First-principles data

SrZnSn3 (I4mm) was studied in r2SCAN, where its DOS(E_F) equals 0.35 per eV per atom. Within r2SCAN+rVV10, orthorhombic BaZnAs2 (Cmcm) is found to have a reflectance at a wavelength of 450 nm of 39 %, a reflectance at a wavelength of 550 nm of 35 %, a reflectance at a wavelength of 633 nm of 30 % and a reflectance at a wavelength of 650 nm of 30 %. Within r2SCAN, monoclinic Sc6As2Te3Se (C2/m) is found to have a density of states at the Fermi level with spin-orbit coupling of 0.48 per eV per atom. CaRh2GaSi (I4mm) was studied in r2SCAN, where its ħω_p equals 4.55 eV, its RMS Fermi velocity equals 6.05 ×10⁵ m/s, its ρ_0λ product equals 14.7 ×10⁻¹⁶ Ω m², its lowest Drude plasma frequency equals 4.05 eV, its ħω_p (max) equals 5.43 eV and its resistivity × MFP along the best axis equals 11.3 ×10⁻¹⁶ Ω m². CsMnHP3O10 (C2) was studied in HSE06, where its calculated E_g^dir equals 3.21 eV. Within r2SCAN, tetragonal Zr2TiNi2 (P4/mbm) is found to have an absolute value of eQV_zz/h at the titanium nucleus of 9.30 MHz, a highest-frequency Ti NQR line of 1.99 MHz, an electric field gradient (EFG) V_zz at nickel nuclei of 6.01 ×10²¹ V/m², a Ni quadrupolar asymmetry parameter η_Q of 0.04, an absolute value of eQV_zz/h at the nickel nucleus of 23.5 MHz and a highest-frequency Ni NQR line of 11.8 MHz. Within r2SCAN+U, monoclinic cerium tantalate is found to have a Ce-projected spin moment magnitude from a calculation with spin-orbit coupling of 0.93 μB and a spin contribution to the total magnetic moment with SOC of 0.99 μB per formula unit. UCI (C2/m) was studied in r2SCAN+rVV10, where its density of states at the Fermi level with spin-orbit coupling equals 0.47 per eV per atom.